1. RuIrAgCu intermetallic (P3m1): DFT-PBE cell volume per atom 14.6 Å3/atom
2. GaAl3N4 (P-4m2): DFT (LDA) cell volume per atom 10.6 Å3/atom
3. rock-salt CaSe (Fm-3m): DFT-PBEsol cell volume per atom 25.4 Å3/atom
4. AlB2-type VB2 (P6/mmm): PET-OMat-S (machine-learned potential) elastic constant C<sub>44</sub> 210.9 GPa, isotropic Poisson ratio (VRH) 0.170, longitudinal sound speed in the polycrystalline material 10.70 km/s, transverse acoustic velocity v<sub>T</sub> in polycrystalline form 6.748 km/s, Debye temperature Θ<sub>D</sub> from the average sound velocity 1112 K [experiment: Debye temperature = 693 K (calorimetric, low-temperature heat capacity)]
5. IrCuGa2 (P4/mmm): DFT-r2SCAN volumetric mass density 12.12 g/cm^3, mean nearest-neighbour distance 2.588 Å, a-axis lattice constant 3.064 Å, c 5.771 Å, avg. NN distance at the Ga site (8 neighbors) 2.603 Å
6. Ag<sub>2</sub>In<sub>3</sub> intermetallic (P-3m1): DFT-r2SCAN lowest q = 0 optical phonon frequency ν<sub>opt</sub> (minus sign if imaginary) 46.63 cm-1
7. ordered Ta<sub>0.5</sub>Nb<sub>0.5</sub>P (Pc): DFT-HSE06 (remark: doubtful: it includes the strain energy of another functional's geometry) alloy formation enthalpy from the I41md parent compounds NbP and TaP -1.727 meV per atom
8. D022 TiAl<sub>3</sub>, under uniaxial strain of +1.6% in the [001] direction, other dimensions fixed: EAM (force field) (remark: doubtful: it relaxed to a cell whose proportions differ from the given one's by over 8%) strain energy 1.804 meV per atom, applied uniaxial stress (σ > 0 for tension) 2.134 GPa
9. NiRuAl2 (P4/mmm): DFT-r2SCAN Debye temperature Θ<sub>D</sub> from the average sound velocity 572.1 K
10. LaSnPb<sub>2</sub> intermetallic (P4/mmm): DFT-PBEsol enthalpy of formation -0.55 eV atom⁻¹
11. rock-salt RbCl (Fm-3m), at 1 GPa: GW (G₀W₀@LDA) calculated VBM–CBM gap 7.98 eV [experiment: RbCl (rock salt, Fm-3m) at ambient pressure: band gap = 8.5 eV (mostly low-temperature values)]
12. rock-salt ScP: DFT-PBE isotropic Poisson ratio (VRH) 0.233, longitudinal sound speed in the polycrystalline material 7.381 km/s, transverse acoustic velocity v<sub>T</sub> in polycrystalline form 4.357 km/s, Debye temperature Θ<sub>D</sub> from the average sound velocity 541.2 K
13. tungsten molybdenum nitride (WMoN) (R3m): DFT-PBEsol in-plane ρ<sub>0</sub> × λ (⊥ c) 9.385 10⁻¹⁶ Ω m², c-axis resistivity–mean free path product 12.76 10⁻¹⁶ Ω m²
14. ordered Sn<sub>0.5</sub>Si<sub>0.5</sub>O<sub>2</sub> (I-4), uniaxially strained by -3.6% along [001]: DFT (LDA) electron effective mass 0.59 m_e
15. antifluorite Na<sub>2</sub>Se, +3% biaxial strain in (001), no Poisson relaxation: DFT-PBE strain energy 6.779 meV per atom, mean in-plane stress (negative in compression) 1.579 GPa
16. GaBP<sub>2</sub> (P3m1), +1% (0001) biaxial strain: DFT-PBEsol shear modulus (VRH average) 79.17 GPa, Young's modulus (Voigt–Reuss–Hill average) 189.8 GPa, elastic constant C<sub>11</sub> 204.7 GPa, elastic constant C<sub>12</sub> 46.47 GPa, elastic constant C<sub>13</sub> 37.78 GPa